DFT results

1. V2N [P-31m], vacancy-mediated titanium diffusion, substitutional on the V site, paired with a V vacancy, chemical potentials limited by the elemental phases or spontaneous vacancy formation, competing compounds neglected: optB86b-vdW on r2SCAN geometries (remark: the same calculation in r2SCAN missed its lab check; a lower path may be missing; diffusion in real samples may be far faster) activation energy of diffusion with equilibrium vacancies, V-rich 5.41 eV, activation energy of diffusion with equilibrium vacancies, N-rich 3.76 eV
2. VN [P-6m2], vacancy-mediated zinc diffusion, substitutional on the V site, paired with a V vacancy, chemical potentials limited by the elemental phases or spontaneous vacancy formation, competing compounds neglected: optB86b-vdW on r2SCAN geometries (remark: the same calculation in r2SCAN missed its lab check; a structure wasn't relaxed in its final electronic state; diffusion in real samples may be far faster) activation energy of diffusion with equilibrium vacancies, V-rich 6.84 eV, activation energy of diffusion with equilibrium vacancies, N-rich 4.11 eV
3. Hf [P6_3/mmc], vacancy-mediated silicon diffusion, on the Hf sublattice, in a pair with one Hf vacancy: r²SCAN (remark: this method missed its lab check on differences between solutes) activation energy for diffusion including vacancy formation, thermal equilibrium vacancies 3.43 eV, activation energy of diffusion at a fixed vacancy concentration 0.91 eV
4. HfB2 [P6/mmm], vacancy-mediated beryllium diffusion, Hf sublattice, paired with V_Hf, rich limits at the elemental references or the onset of spontaneous vacancy formation, other compounds not considered: PBEsol on r2SCAN geometries (remark: the same calculation in r2SCAN missed its lab check; may not be converged with the cell's size; diffusion in real samples may be far faster) activation energy of diffusion with equilibrium vacancies, Hf-rich 9.92 eV, activation energy of diffusion with equilibrium vacancies, B-rich 6.68 eV
5. RhAl [Pm-3m], vacancy-mediated platinum diffusion, Rh sublattice, paired with V_Rh, rich limits at the elemental references or the onset of spontaneous vacancy formation, other compounds not considered: RPBE on r2SCAN geometries (remark: the same calculation in r2SCAN missed its lab check; an upper bound; diffusion in real samples may be far faster) activation energy of diffusion with equilibrium vacancies, Rh-rich 4.60 eV, activation energy of diffusion with equilibrium vacancies, Al-rich 3.01 eV
6. RuTi [Pm-3m], vacancy-mediated manganese diffusion, Ru sublattice, paired with V_Ru, rich limits at the elemental references or the onset of spontaneous vacancy formation, other compounds not considered: PBEsol on r2SCAN geometries (remark: the same calculation in r2SCAN missed its lab check; an upper bound; diffusion in real samples may be far faster) activation energy of diffusion with equilibrium vacancies, Ru-rich 6.91 eV, activation energy of diffusion with equilibrium vacancies, Ti-rich 5.40 eV
7. Ni2Si [Pnma], vacancy-mediated titanium diffusion, Ni sublattice, paired with V_Ni, lattice parameters b < a < c, rich limits at the elemental references or the onset of spontaneous vacancy formation, other compounds not considered: PBEsol on r2SCAN geometries (remark: the same calculation in r2SCAN missed its lab check; diffusion in real samples may be far faster) activation energy of diffusion with equilibrium vacancies, Ni-rich 2.73 eV, activation energy of diffusion with equilibrium vacancies, Si-rich 1.79 eV
8. OsAl [Pm-3m], vacancy-mediated lanthanum diffusion, starting pair La_Os–V_Os, lowest pair with La at Al's site, elemental or spontaneous-vacancy rich limits, no competing compounds: PBEsol on r2SCAN geometries (remark: the same calculation in r2SCAN missed its lab check; an upper bound; diffusion in real samples may be far faster) activation energy of diffusion with equilibrium vacancies, Os-rich 4.04 eV, activation energy of diffusion with equilibrium vacancies, Al-rich 3.34 eV
9. Ni2Al3 [P-3m1], vacancy-mediated lanthanum diffusion, Al sublattice, paired with V_Al, rich limits at the elemental references or the onset of spontaneous vacancy formation, other compounds not considered: RPBE on r2SCAN geometries (remark: the same calculation in r2SCAN missed its lab check; diffusion in real samples may be far faster) activation energy of diffusion with equilibrium vacancies, Ni-rich 1.51 eV, activation energy of diffusion with equilibrium vacancies, Al-rich 2.50 eV
10. TiAlN2 [I4_1/amd], vacancy-mediated palladium diffusion, atomically ordered alloy, impurity substituting for nitrogen and paired with a vacant nitrogen site: PBEsol on r2SCAN geometries (remark: the same calculation in r2SCAN missed its lab check; diffusion in real samples may be far faster) Ea for diffusion, equilibrium cv, vs. N2 6.42 eV
11. Ni3Si [Pm-3m], vacancy-mediated germanium diffusion, starting pair Ge_Ni–V_Ni, lowest pair with Ge at Si's site, elemental or spontaneous-vacancy rich limits, no competing compounds: optB86b-vdW on r2SCAN geometries (remark: the same calculation in r2SCAN missed its lab check; an upper bound; diffusion in real samples may be far faster) activation energy of diffusion with equilibrium vacancies, Ni-rich 2.24 eV, activation energy of diffusion with equilibrium vacancies, Si-rich 1.64 eV
12. RuAl [Pm-3m], vacancy-mediated chromium diffusion, Ru sublattice, paired with V_Ru, rich limits at the elemental references or the onset of spontaneous vacancy formation, other compounds not considered: PBEsol on r2SCAN geometries (remark: the same calculation in r2SCAN missed its lab check; an upper bound; diffusion in real samples may be far faster) activation energy of diffusion with equilibrium vacancies, Ru-rich 4.01 eV, activation energy of diffusion with equilibrium vacancies, Al-rich 2.75 eV
13. WC [P-6m2], vacancy-mediated indium diffusion, W sublattice, paired with V_W, rich limits at the elemental references or the onset of spontaneous vacancy formation, other compounds not considered: optB86b-vdW on r2SCAN geometries (remark: the same calculation in r2SCAN missed its lab check; diffusion in real samples may be far faster) activation energy of diffusion with equilibrium vacancies, W-rich 9.80 eV, activation energy of diffusion with equilibrium vacancies, C-rich 9.31 eV
14. Nb [Im-3m], vacancy-mediated hafnium diffusion, on the Nb sublattice, in a pair with one Nb vacancy: optB86b-vdW on r2SCAN geometries (remark: the same calculation in r2SCAN missed its lab check on differences between solutes) activation energy for diffusion including vacancy formation, thermal equilibrium vacancies 3.09 eV, activation energy of diffusion at a fixed vacancy concentration 0.29 eV
15. MoN [Pnma], vacancy-mediated bismuth diffusion, replacing molybdenum, paired with a molybdenum vacancy, axes b < c < a, rich limits from the pure elements or spontaneous vacancy formation, competing compounds not considered: RPBE on r2SCAN geometries (remark: the same calculation in r2SCAN missed its lab check; the perfect host can distort, which makes this less sure; a structure wasn't relaxed in its final electronic state; diffusion in real samples may be far faster) activation energy of diffusion with equilibrium vacancies, Mo-rich 2.35 eV, activation energy of diffusion with equilibrium vacancies, N-rich 1.91 eV
16. NbN [P-6m2], In migration by the vacancy mechanism, on N's site, paired with a vacancy of N, rich limits set by the pure elements or spontaneous vacancies, ignoring other compounds: PBEsol on r2SCAN geometries (remark: the same calculation in r2SCAN missed its lab check; diffusion in real samples may be far faster) activation energy of diffusion with equilibrium vacancies, Nb-rich 4.39 eV, activation energy of diffusion with equilibrium vacancies, N-rich 7.05 eV